Calculated properties

At the PBE+D3(BJ) level, a neutral Se vacancy (next to 3 Mo) in WMoSe4 in P-6m2 (24-atom cell, from the pure elements) shows a defect formation energy of 3.2 eV. According to LDA, V_Nb^0 in TaNbS2F4 in P4/mmm, No. 123 (32-atom supercell) (remark: doubtful: the average over energy may be far from the value at the Fermi level itself, and can even change the other way) has a density of states within about 0.4 eV of the Fermi level of 0.307 states/eV per atom. At the r²SCAN+rVV10 level, the (100) LiFeP surface in P4/nmm, No. 129 (thickness t = 5.5 Å) (remark: doubtful) shows a calculated band gap of 0.0 eV. According to MACE-MPA-0 (machine-learned potential), the (11-20) InGaNSb surface in P3m1, No. 156 (thickness t = 7.8 Å) has a surface energy of 0.2 J/m2. At the PBE level, the (001) IrPd2NiGe2 surface in P-4m2, No. 115 (thickness t = 12.9 Å) shows a surface energy of 1.2 J/m2. According to r2SCAN, the (100) ordered W0.5Mo0.5Si2 surface in Cmmm, No. 65 (thickness t = 11.4 Å) has a surface energy of 2.4 J/m2. According to HSEsol, the (11-20) surface of GeSi5 in P3m1 (7.8 Å film, hydrogen-capped) has an electron affinity of 3.3 eV. According to PBEsol, Al4GeO8 in C2/m, No. 12 has a volume of 10 Å³/atom.